First-principles data

formula & case & functional & remark & result \\
\hline
SiH$_{3}$OC(CH$_{3}$)(CHC(CH$_{3}$)(O))/Ru(10-11) & - & rev-vdW-DF2 & a lower, chelated state may have been missed; some starts fell apart, so it may be short-lived & shortest O–Ru bond length between adsorbate and surface 2.07 Å; longest C-C bond length in the adsorbate 1.49 Å; maximum C–O bond distance in the adsorbate 1.35 Å; adsorbate O–Si bond length 1.68 Å; maximum Si–H bond distance in the adsorbate 1.49 Å \\
adsorbed H$_{2}$O on clean RuAl(110) & coverage 1.00 per nm², intact & rev-vdW-DF2 & - & shortest bond from adsorbate O to surface Ru 2.33 Å \\
EtCOOH adsorbed on bare RuO2(110) & coverage 0.85 per nm², intact & vdW-DF2 & at best metastable, as a reacted form is lower in r2SCAN+rVV10 & shortest bond from adsorbate O to surface Ru 2.15 Å \\